DFT results

compound, space group, case, method, remark, E_form [eV atom⁻¹], expt.
tetragonal SnO2, No. 122, -, PBE+D3, -, -1.19, "SnO2 (cassiterite, P42/mnm): formation enthalpy -581 kJ/mol (298 K)"
rhombohedral AsSbSTe2, No. 160, -, PBE+D3(BJ), -, -0.07, -
VMoN2, P3m1, -, r2SCAN, -, -0.92, -
orthorhombic Pb3STe2, No. 63, -, PBEsol, -, -0.39, -
rhombohedral CdMgSTe, No. 160, -, PET-OMat-S (machine-learned potential), -, -0.82, -
trigonal In2SeS, No. 156, P3m1 order with 33% unlike pairs, PBE+D3, doubtful: it includes the strain energy of another functional's geometry, -0.61, -
rhombohedral ScGaN2, No. 166, -, PBE, doubtful: it includes the strain energy of another functional's geometry, -0.92, -
tetragonal LaTe2, No. 129, -, rVV10, doubtful: it includes the strain energy of another functional's geometry, -1.37, -